trigonal RbGeSbBr6(11-20) surface [P312, No. 149], 10.8 Å slab by r²SCAN (remark: doubtful: it includes the strain energy of another functional's geometry) => surface formation energy 0.1 J m-2
hexagonal Hf3PtCu2Zn3 [P-62m, No. 189] by r²SCAN => average volume per atom 16 A^3/atom
monoclinic HfSnPtSe6 [Cm, No. 8] by MACE-MPA-0+D3(BJ) (machine-learned potential) => bulk modulus B0 38 GPa
CsCuS [Cmcm], neutral Cs vacancy, 36-atom cell by HSE (remark: doubtful: the k-mesh, or the interpolation on it, may be too coarse) => computed largest Eg near the Fermi energy 2.564 eV
orthorhombic Ti2TaSi6 [C222, No. 21] by r²SCAN => formation enthalpy -0.5 eV per atom
orthorhombic Zr3As2(100) surface [Pnma, No. 62], 10.5 Å slab by GGA-PBEsol => surface formation energy 1.7 J m-2
tetragonal HfZr2CN2(100) surface [I4/mmm, No. 139], 9.7 Å slab by GGA-PBEsol => E_vac − EF 3.0 eV
orthorhombic ScZnSn [Pnma, No. 62], neutral antisite Zn on the Sn sublattice, cell size N_atoms = 24 by GGA-PBEsol => DOS within ~0.4 eV of EF 0.547 states/eV per atom
tetragonal MoGeSi(100) surface [P4/nmm, No. 129], 8.5 Å slab by r²SCAN => average nearest-neighbor distance ⟨dNN⟩ 2.514 Å, z_max − z_min of the slab's atomic positions 6.938 Å, min. internuclear distance 2.418 Å
tetragonal CoPtNi2 [P4/mmm, No. 123] by EAM (force field) => C44 96.57 GPa, Poisson's ratio (Voigt–Reuss–Hill average) 0.359
tetragonal YMn2Si2(100) surface [I4/mmm, No. 139], 7.7 Å slab by optB86b-vdW (remark: doubtful: it includes the strain energy of another functional's geometry) => surface formation energy 2.4 J m-2
trirutile nickel tantalate(100) surface, 9.5 Å slab by r²SCAN+rVV10 => maximum site-projected spin moment 1.676 Bohr magnetons
tetragonal PdNi4(101) surface [I4/mmm, No. 139], 10.1 Å slab by r²SCAN => surface formation energy 2.1 J m-2
Ba2Pd4GaSb3 [P-4m2], neutral Ga-on-Pd antisite (site 2 of 3), 30-atom cell, from the pure elements by r²SCAN => defect formation enthalpy ΔHf 0.5 eV
tetragonal MgPt4Pd4(110) surface [I4/mmm, No. 139], 11.8 Å slab by r²SCAN => computed energy gap 0.0 eV
tetragonal Zn2CdHgTe4 [I-42m, No. 121] by Stillinger-Weber (force field) => Hill shear modulus 18.27 GPa, E_Hill 48.58 GPa, C11 67.87 GPa, C12 40.74 GPa, C13 36.31 GPa, C33 64.96 GPa